When Cl on Se's site in free-standing monolayer WSe2 (2H) under 2% biaxial compression is calculated with DFT-HSE06 (remark: a lower bound, as the guest's own compounds aren't counted; not checked against measurements), the formation energy in charge state 0, W-rich conditions, with Cl in equilibrium with Cl₂ gas is 0.51 eV and the formation energy in charge state 0, Se-rich conditions, with Cl in equilibrium with Cl₂ gas is 1.46 eV. We ran DFT-r2SCAN on Ag_Mg in ordered Mg₀.₂₅Zn₀.₇₅Se (No. 215) (an ordered alloy) (remark: the spin is unsure) and found that its number of unpaired electrons (q = 0) is 1 and its number of unpaired electrons (q = -1) is 0.0. When SiH₃Br adsorbed on the (010) surface of ScSi with mixed Sc/Si termination (lattice parameters c < a < b) is calculated with detailed balance with unit sticking on RPBE//rev-vdW-DF2 (remark: the same calculation in rev-vdW-DF2 missed its lab check on binding energies; some starts fell apart, so it may be short-lived), the log10 k_des (s⁻¹) at 200 °C is 6.2, the log10 k_des (s⁻¹) at 300 °C is 7.9 and the log10 k_des (s⁻¹) at 400 °C is 9.1. When Hf on Al's site next to Zr on Al's site in α-Al2O3 (R-3c) (charge +1, spin 1/2, about C3 symmetry, nucleus: O with 3 Al at 1.84 to 1.99 Å and 1 Zr at 2.02 Å, 2.02 Å from the atom with the most spin, mean of 3 alike) is calculated with PBEsol on HSE06 geometries (remark: the sign means little, as η is near 1), the e²qQ/h for ¹⁷O is 2.45 MHz. We ran PBEsol on r2SCAN+rVV10 geometries on the LaNiO₃(001)/Pca2_1-ZrO₂(001)/LaNiO₃(001) heterostructure in short circuit with NiO₂ electrode termination at both interfaces (8 cation planes thick, cubic perovskite LaNiO3 strained to fit the film, abrupt single-domain model, polarization counted from cubic fluorite) (remark: the same calculation in HSE06 missed its lab check; the electrode is strained by up to 5.7%; an electrode reconstructed; sensitive to spin; carriers spilled into the film in r2SCAN+rVV10, so barriers and fields reflect a pinned band edge, not the interface) and found that its electron injection barrier at the electrode from which the polarization points away is 3.72 eV, its conduction-band offset from the electrode Fermi level (P toward the interface) is 3.74 eV, its hole barrier height for polarization directed away from the interface is 0.13 eV and its p-type Schottky barrier with polarisation pointing towards the interface is 0.12 eV. When Na_Ge in ordered GeSe₀.₂₅S₀.₇₅ (No. 2) (an ordered alloy, on the 2i site with 3 S neighbours at a mean 2.44 Å) is calculated with DD-RSH-CAM, the nearest-neighbour distance dNN of Na (neighbour: S), charge -1 is 2.75 angstrom and the Na dopant offset from the lattice site at q = -1 is 0.26 angstrom. When an In atom (bonded to 4 O; 3.18 Å from the defect) at interstitial H (charge +1; as a hydroxyl; nearest metals In at 2.7 Å, In at 2.7 Å, In at 2.7 Å, In at 3.2 Å and In at 3.8 Å) in In₂O₃ (amorphous) is calculated with DFT-r2SCAN (remark: such values missed their lab check, which had only other elements; a learned potential made the glass; the structure isn't a minimum in HSE06), the indium-115 quadrupolar coupling C_Q is -135 MHz and the ηQ is 0.68. We ran BEEF-vdW on rescaled rev-vdW-DF2 geometries on the Si-terminated NiSi₂(111) slab with Pd substituted at one Si site 1.4 Å below the surface (remark: the same calculation in rev-vdW-DF2 missed its lab check on pure metals) and found that its E_f(Pd_Si) with respect to solid Pd and Si is -0.07 eV and its E_segr from a like site at 4.6 Å depth to this site (negative if exothermic) is 0.43 eV. We ran r2SCAN+rVV10 on Pca2₁ ZrO₂ with Sr on 6.25% and Nb on 12.5% of the cation sites (stress-free, one quasi-random Zr26Nb4Sr2O64 cell, uniform polarization reversal with the polar and spacer layers swapping roles) and found that its mean anion–cation relative displacement is 0.523 angstrom and its mean effective charge of an anion over its switching displacement is -2.00 e. When a dangling-bond center P2O≡In• near the interface between Al₂O₃ and an In-terminated InP(001) substrate (0.4 Å into the InP from interface 2, the lower cation-terminated (001) face of InP against Al2O3, total charge 0, reaction: In-H + H′2 → In-H′ + HH′) is calculated with DFT-HSE06 (remark: one path at one site in one model; not checked against measurements), the energy of the reaction's starting structure, taking the isolated uncharged passivated site plus H₂ in vacuum as zero is 0.15 eV and the transition-state energy ETS referenced to the isolated neutral passivated dangling bond and H₂(g) is 0.84 eV. We ran optB88-vdW on rev-vdW-DF2 geometries on an ordered monolayer of the aminosilane C12H29NSi (O-H* + R-SiMe2(NMe2) → O-SiMe2R* + HNMe2, R = octyl) on monoclinic HfO₂(001) hydroxylated to 7.6 bridging OH nm⁻² (2.53 molecules per nm², 2 per cell) (remark: not checked against measurements) and found that its average reaction energy per adsorbate (uncoated surface and gas as reference, negative = favourable) is -1.64 eV. We ran DFT-r2SCAN on Mg on Ga's site next to interstitial Be in wurtzite GaN (P63mc) (charge +1, Cs symmetry, local vibrational mode: the 5th highest of 8, in a phonon gap) and found that its squared amplitude of the normalised mass-weighted eigenvector on one N atom at a distance of 1.71 Å from the defect Be is 0.40, its KE(defect Be)/KE(mode) is 0.24, its squared amplitude of the normalised mass-weighted eigenvector on one N atom at a distance of 1.67 Å from the defect Be is 0.08, its squared amplitude of the normalised mass-weighted eigenvector on one N atom at a distance of 1.66 Å from the defect Be is 0.07, its fraction of the mode's kinetic energy on a Ga atom 2.26 Å from the defect's Be atom (larger fraction of 2 such atoms) is 0.04 and its fraction of the mode's kinetic energy on a Ga atom 2.26 Å from the defect's Be atom (smaller fraction of 2 such atoms) is 0.03. We ran DFT-r2SCAN on an H atom (neighbours In at 1.82 Å (which has 4 O), In at 1.89 Å (3 O); nearest O at 2.65 and 2.82 Å) at an O vacancy holding two H (charge 0; as two H on metals; the missing O was bonded to 4 In; nearest metals In at 1.7 Å, In at 2.4 Å, In at 2.4 Å, In at 2.8 Å and Zn at 3.7 Å) in amorphous InZnO_x (In/Zn = 2/1) (remark: such values missed their lab check, which had only other elements; a learned potential made the glass; includes a lasting rearrangement of the glass) and found that its C_Q(²H) is 0.060 MHz and its ηQ is 0.29. We ran DFT-r2SCAN on Al3Sc (Pm-3m) (L12 structure, in compression along [110], other stresses relaxed) and found that its effective elastic modulus of the slowest sound wave at a compressive strain of 12% is 40.2 GPa and its effective elastic modulus of the slowest sound wave at a compressive strain of 16% is 12.5 GPa. We ran DFT (LDA) on ZnS in the flat-layer P6_3/mmc-type hexagonal structure (planarity imposed), 25% of cation sites occupied by Ca (stress-free, one quasi-random Zn36Ca12S48 cell) (remark: not checked against measurements) and found that its total energy relative to the wurtzite structure is 198.6 meV per formula unit. When V_Ti in anatase (TiO₂) (net spin 1 μB at charge -1 and 0 μB at charge -2, in a metastable form at charge -1) is calculated with DFT-r2SCAN (remark: one charge is never the lowest (negative U); from an extrapolated curve; such values missed their lab check), the Franck–Condon shift dFC in charge state -1, from the geometry of charge state -2 is 1.30 eV and the dimensionless Huang–Rhys coupling constant S for the defect relaxing in charge state -1 from its charge -2 geometry is 42. When an ordered monolayer of the carboxylic acid C12H22O2 (R-COOH → RCOO* + ½ H2, R = undec-10-enyl) on bare Ru(0001) is calculated with rev-vdW-DF2 (remark: this kind of calculation missed its lab check), the energetically most favorable coverage on a per-molecule basis (out of 3.97, 4.54 and 5.29) is 4.54 molecules/nm². When the gas-phase dissociative ionization e⁻ + YCl3(NCMe) → YCl3 + MeCN⁺ + 2 e⁻ (NCMe: acetonitrile) is calculated with CCSD(T)//ωB97X-D3(BJ) (remark: not checked against measurements), the thermochemical threshold at 0 K is 13.51 eV. We ran optB88-vdW//rev-vdW-DF2 on H transfer to the surface, SiH₂OC(CH₃)(CHC(CH₃)(O))* → SiHOC(CH₃)(CHC(CH₃)(O))* + H*, on Ir(100) (remark: not checked against measurements) and found that its reaction energy with each species adsorbed separately is -1.06 eV. When a Sc_Zr-La_Zr pair in m-ZrO₂ (charge -1, spin 1/2, about C1 symmetry, nucleus: Zr with 7 O at 2.02 to 2.37 Å, 2.09 Å from the atom with the most spin) is calculated with PBEsol on HSE06 geometries (remark: this charge is never the stable one), the ⁹¹Zr quadrupole coupling constant CQ is -43.5 MHz and the net spin within the atom's Voronoi cell is -0.012 electrons. When an In atom (neighbours O at 2.08, 2.08, 2.10, 2.14 and 2.28 Å; nearest metal In at 3.03 Å; 2.28 Å from the defect) at an O vacancy (charge +2; the missing O was bonded to 1 In and 2 Ga; nearest metals Ga at 2.1 Å, In at 2.3 Å, Ga at 2.4 Å, Ga at 3.0 Å and In at 3.5 Å) in amorphous InGaO_x (In/Ga = 1/1) is calculated with LAK on r2SCAN geometries (remark: such values missed their lab check, which had only other elements; a learned potential made the glass), the indium-115 quadrupolar coupling C_Q is 290 MHz and the ηQ is 0.35. When a Zn atom (bonded to 4 O; 3.82 Å from the defect) at an O vacancy (charge 0; the missing O was bonded to 2 In and 1 Zn; nearest metals Zn at 1.3 Å, In at 2.1 Å, In at 2.2 Å, Ga at 2.9 Å and Ga at 3.0 Å) in amorphous mixed oxide of indium, gallium and zinc in the atomic proportions 2:1:3 is calculated with LAK on r2SCAN geometries (remark: such values missed their lab check; a learned potential made the glass), the C_Q(⁶⁷Zn) is 21.3 MHz. We ran HSE06 on r2SCAN geometries on an O atom (bonded to 3 Ga at 1.86 to 1.91 Å) in amorphous InGaO_x (In/Ga = 1/5) (defect-free, quenched sample 3) (remark: such values missed their lab check; a learned potential made the glass) and found that its ¹⁷O quadrupole coupling constant (C_Q) is 6.96 MHz. When amorphous indium tin zinc oxide (In:Sn:Zn = 4:1:1 in atomic ratio) with interstitial hydrogen (150-atom sample no. 3) is calculated with r2SCAN + transition-state theory (remark: a learned potential made the glass; not checked against measurements), the H/D diffusivity ratio, DH/DD, at 100 °C is 2.4, the H/D diffusivity ratio, DH/DD, at 200 °C is 1.7, the H/D diffusivity ratio, DH/DD, at 300 °C is 1.4 and the H/D diffusivity ratio, DH/DD, at 400 °C is 1.2. When perovskite SrZrO3 with 1 Zn for Sr in 8 formula units (stress-free, space group Pm, pseudocubic axes a ≤ b ≤ c, single domain at 0 K and fixed strain) is calculated with DFT-PBEsol (remark: not checked against measurements; the cell is polar, so this may be a frozen ferroelectric's response; its force constants are noisier than usual), the field-induced polarization along a at 1 MV/cm (softer sense) is 2.85 μC/cm² and the stored energy density ∫E dP from 0 to 1 MV/cm along a, in the softer sense is 1.42 J/cm³. We ran r2SCAN+rVV10//rev-vdW-DF2 on the reaction MoOI3* → MoOI2* + I* on Mo/Si-terminated tetragonal MoSi2(110) (remark: the same calculation in rev-vdW-DF2 missed its lab check) and found that its forward activation barrier from the adsorbed reactant is 0.17 eV. When the reaction 5 Mo((CH3)3CN)2(N(CH3)2)2(g) + 3/2 Si2H6(g) → Mo5Si3(s) + 10 CH3C(CH2)CH3(g) + 20 HCN(g) + 59/2 H2(g) is calculated with optB88-vdW//rev-vdW-DF2 (remark: this method missed its lab check, putting depositions too far uphill), the ZPE-uncorrected reaction energy (electronic energies only) is 40.81 eV, the free energy of reaction, ΔGr, at 200 °C and a partial pressure of 1 bar for each gas is -2.28 eV, the free energy of reaction, ΔGr, at 300 °C and a partial pressure of 1 bar for each gas is -9.69 eV and the free energy of reaction, ΔGr, at 400 °C and a partial pressure of 1 bar for each gas is -17.15 eV. We ran harmonic transition-state theory on optB88-vdW//rev-vdW-DF2 on the reaction NiCl2* + Al* → AlCl* + NiCl* on Al-terminated NiAl(100) (remark: the same calculation in rev-vdW-DF2 missed its lab check on barriers; the saddle is only one stage's, and another may be higher; DFT didn't follow the whole path) and found that its log10 k_fwd (s⁻¹ per site, unit coverages) at 200 °C is 5.3, its log10 k_fwd (s⁻¹ per site, unit coverages) at 300 °C is 6.7, its log10 k_fwd (s⁻¹ per site, unit coverages) at 400 °C is 7.6 and its log₁₀(k_−1/s⁻¹), reverse step, per site with θ = 1 for each reacting adsorbate, T = 300 °C is 7.1. We ran LAK on r2SCAN geometries on an H atom (neighbours Ga at 1.63 Å (which has 3 O), Zn at 1.90 Å (3 O); nearest O at 2.84 and 2.92 Å) at an O vacancy holding one H (charge +1; as H on metal; the missing O was bonded to 1 Ga and 2 Zn; nearest metals Ga at 1.7 Å, Zn at 2.0 Å, Zn at 2.2 Å, Zn at 2.9 Å and Zn at 3.8 Å) in amorphous GaZnO_x (Ga/Zn = 1/1) (remark: such values missed their lab check, which had only other elements; a learned potential made the glass) and found that its C_Q(²H) is 0.068 MHz and its ηQ is 0.31. When an ordered monolayer of the carboxylic acid C19H38O2 (R-COOH → RCOO* + ½ H2, R = octadecyl) on pristine Ta(110) (3.72 molecules per nm², 2 per cell) is calculated with rev-vdW-DF2 (remark: this kind of calculation missed its lab check; such changes were mostly too negative; a carboxylate has bent over, and binds through its carbon too), the work function change upon coating is -1.32 eV. We ran DFT-r2SCAN on an O atom (neighbours Zn at 1.93 Å (which has 3 O), Zn at 2.01 Å (5 O), In at 2.03 Å (4 O); 2.36 Å from the defect) at an O vacancy with one H 3.3 Å away (charge 0; as H on metal; the missing O was bonded to 4 Zn; the metals nearest to the vacant site are In at 1.8 Å, Zn at 2.0 Å, Zn at 2.1 Å, In at 2.5 Å and Zn at 3.4 Å) in amorphous In-Zn oxide (In:Zn = 1:5) (remark: not checked against measurements; a learned potential made the glass; it may ionize in a larger cell; this form is never the stable one in HSE06) and found that its ¹⁷O Fermi contact term is -15.6 MHz, its smallest-magnitude principal component of the oxygen-17 hyperfine interaction is -1.1 MHz, its ¹⁷O hyperfine tensor eigenvalue of second-largest magnitude is -1.3 MHz and its largest-magnitude principal component of the oxygen-17 hyperfine interaction is -44.5 MHz. When the bound B–vacancy pair, with the vacancy on the P site, in MoP (No. 187) is calculated with r2SCAN+rVV10 on rescaled r2SCAN geometries (remark: not checked against measurements), the log10 of the vacancy-to-host-atom ratio at which half of the boron is trapped at 100 °C is -61.2, the log10 of the vacancy-to-host-atom ratio at which half of the boron is trapped at 400 °C is -34.1 and the log10 of the vacancy-to-host-atom ratio at which half of the boron is trapped at 800 °C is -21.5.